Simulation summary

According to r2SCAN meta-GGA, cubic GaIrTiMg (space group #216) (300 K) has a cubic forces at classical thermal displacements percent of harmonic of 16, a four phonon percent of heat carrying phonons scattering of 17 and a tunnelling percent of conductivity of 7.
According to r2SCAN+U, CrRhGeO6 (space group P42nm) has a calculated band gap of 0.00 eV.
At the r2SCAN+U level, triclinic Mo2CrLiO8 (space group #2) shows an isochoric specific heat at 298 K of 0.576 J/(g K).
According to r2SCAN meta-GGA, δ-BIBO has a highest polar longitudinal frequency of 1331 cm-1.
According to r2SCAN meta-GGA, hexagonal Cs3Ba4C3O9F5 (space group #186) (remark: has imaginary modes) has a highest polar longitudinal frequency of 1471 cm-1.
According to r2SCAN+rVV10, monoclinic Li2Te2O5 (lithium ditellurite) (space group #14) has a mean on site force constant (Li) of 66 N/m, a mean on site force constant (Te) of 451 N/m and a mean on site force constant (O) of 203 N/m.
According to r2SCAN meta-GGA, trigonal NaNd(SO4)2·H2O (space group #152) (remark: has imaginary modes; without LO-TO splitting) has a top optical phonon of 3790 cm⁻¹.
According to r2SCAN + SOC, Ba2HfZrS6 (space group Fm-3m) (remark: The undoped crystal's own electrons and holes change the coefficient by 10 μV/K or more up to 10¹⁹ per cm³ at 900 K, and the second set's often at heavier doping and lower temperature too. Those values, of which some even have their sign reversed, hang on the gap, and on giving electrons and holes the same relaxation time. r2SCAN usually makes a gap too narrow. HSE06 gives these bands a gap of 1.25 eV) has a undoped conductivity over relaxation time (600 K) of 0.0046 ×10¹⁸ per Ω m s and a undoped conductivity over relaxation time (900 K) of 0.13 ×10¹⁸ per Ω m s.
At the r2SCAN meta-GGA level, orthorhombic TiY2O5 (600 K) shows a lattice thermal conductivity (a) of 3.4 W/(m K), a lattice thermal conductivity (b) of 5.5 W/(m K) and a lattice thermal conductivity (c) of 3.6 W/(m K).
According to HSE06 + SOC, electrons in Sr3Be2O5 (space group P21/c) has a highest power factor over relaxation time (300 K) of 2.8 ×10¹⁰ W/(m K² s), a highest power factor over relaxation time (600 K) of 7.9 ×10¹⁰ W/(m K² s) and a highest power factor over relaxation time (900 K) of 15 ×10¹⁰ W/(m K² s).
At the r2SCAN+rVV10 and r2SCAN level, orthorhombic PtRb2S2 (space group #71) shows a strongest infrared line of 305 cm-1, a strongest infrared line's intensity of 339 km/mol, a total infrared intensity of 594 km/mol and a highest polar longitudinal frequency of 335 cm-1.
According to r2SCAN + SOC, tetragonal Ti2Pr2O5S2 (space group #139) (remark: The undoped crystal's own electrons and holes change the coefficient by 10 μV/K or more up to 10¹⁸ per cm³ at 900 K, and the second set's often at heavier doping and lower temperature too. Those values hang on the gap, and on giving electrons and holes the same relaxation time. r2SCAN usually makes a gap too narrow. In the DFT code and without spin-orbit coupling, HSE06 gives these bands a gap of 2.05 eV) has a undoped Seebeck coefficient (600 K) of 18 μV/K and a undoped Seebeck coefficient (900 K) of -59 μV/K.